Computed values

A Ga atom (with a share of the trapped electrons; neighbours O at 1.92, 1.93 and 1.96 Å; nearest metal Zn at 2.49 Å; 1.6 Å from the defect) at an O vacancy holding one H (charge -1; as H on metal; the missing O was bonded to 2 Ga and 1 Zn; nearest metals Ga at 1.6 Å, Zn at 1.6 Å, Ga at 1.9 Å, Zn at 3.6 Å and Ga at 3.8 Å) in amorphous InGaZnO4 was studied in HSE06 on r²SCAN geometries (remark: such values missed their lab check; a learned potential made the glass; metals trap two of the electrons, and in HSE06 such forms are almost never as stable as charge +1; includes a lasting rearrangement of the glass), where its ⁷¹Ga C_Q equals 27.6 MHz and its quadrupolar asymmetry equals 0.71.